Calculations on SiCl₂CH₃(a) → SiClCH₃(a) + Cl(a) on the Si-terminated (111) face of CoSi₂ with RPBE//rev-vdW-DF2 yield an activation energy from the adsorbed reactant of 0.24 eV.
Calculations on the decomposition of surface-bound CH₃NH₂ to surface-bound CH₂NH₂ and hydrogen adatom on Ru(0001) with RPBE//rev-vdW-DF2 yield an activation energy from the adsorbed reactant of 0.92 eV and a transition-state energy referenced to the vapour-phase reactant of 0.29 eV.
With RPBE//rev-vdW-DF2, we obtain for the reaction Mo((CH3)3CN)2(N(CH3)2)2* → Mo((CH3)3CN)2(N(CH3)2)* + N(CH3)2* on Mo(110) precovered with 9.1 O per nm² (supercell area of 1.75 nm²) (remark: the layer rearranges into a higher form than its reference, and a lower one may exist; the saddle has no imaginary mode on a rigid slab; the reactant is unbound in this method, so this means little; the top lies below the separated reactants or products) an activation energy from the adsorbed reactant of -0.48 eV.
Calculations on the AlF(a) → Al(a) + F(a) dissociation step on the Rh(211) facet with rev-vdW-DF2 (remark: this method missed its lab check) yield an activation energy from the adsorbed reactant of 1.69 eV and a transition-state energy referenced to the vapour-phase reactant of -2.14 eV.
Calculations on the reaction IrH(CO)* → IrH* + CO* on Ir(111) with r2SCAN+rVV10//rev-vdW-DF2 (remark: the same calculation in rev-vdW-DF2 missed its lab check) yield an activation energy from the adsorbed reactant of 0.39 eV.
Calculations on CH₃O(ads) → HCHO(ads) + H(ads) on NiAl(110) with mixed Al/Ni termination with RPBE//rev-vdW-DF2 yield an activation energy from the adsorbed reactant of 1.38 eV.
With r2SCAN+rVV10//rev-vdW-DF2, we obtain for the reaction CH3N(CH3)CH2CH2NCH3* → CH3NCH2CHN(CH3)CH3* + H* on Ni/Si-terminated NiSi(111) (remark: the same calculation in rev-vdW-DF2 missed its lab check) an activation energy from the adsorbed reactant of 1.21 eV.
Calculations on SiH₂Br* → SiHBr* + H* on C49 TiSi₂(021) (Si-terminated, a < c < b setting) with optB88-vdW//rev-vdW-DF2 (remark: the same calculation in rev-vdW-DF2 missed its lab check; the barrier may be too low, as DFT didn't follow the whole path) yield an activation energy from the adsorbed reactant of 0.53 eV.
Calculations on HCO(a) → CH(a) + O(a) on the Al-terminated (100) face of RuAl with r2SCAN+rVV10//rev-vdW-DF2 (remark: the same calculation in rev-vdW-DF2 missed its lab check) yield an activation energy from the adsorbed reactant of 0.49 eV.
Calculations on the reaction Ti(N(CH3)2)2(CH3)Cl* → Ti(N(CH3)2)2Cl* + CH3* on Al-terminated γ-TiAl(110) with rev-vdW-DF2 (remark: this method missed its lab check) yield an activation energy from the adsorbed reactant of 0.57 eV.
Calculations on SiCl₂CH₃(a) → CH₃(a) + SiCl₂(a) on the copper (111) surface with rev-vdW-DF2 (remark: this method missed its lab check) yield an activation energy from the adsorbed reactant of 1.27 eV.
With RPBE//rev-vdW-DF2, we obtain for the reaction Ni(iPr-dad)* → Ni* + iPr-dad* on Si-terminated NiSi2(111) (iPr-dad: 1,4-diisopropyl-1,4-diazabutadiene) (remark: the saddle has no imaginary mode on a rigid slab; the barrier may be too low, as DFT didn't follow the whole path) an activation energy from the adsorbed reactant of 0.46 eV.
With RPBE//rev-vdW-DF2, we obtain for the step c-[CH(SiCl)CHCHCHCH](ad) → c-[CH(Si)CHCHCHCH](ad) + Cl(ad) on the Si-terminated (112) facet of tetragonal-phase MoSi₂ (remark: the surface itself rearranges) an activation energy from the adsorbed reactant of 0.48 eV.
Calculations on SiCl₂I(ads) → SiClI(ads) + Cl(ads) on CoSi(100) with mixed Co/Si termination with optB88-vdW//rev-vdW-DF2 (remark: the same calculation in rev-vdW-DF2 missed its lab check) yield an activation energy from the adsorbed reactant of 0.24 eV.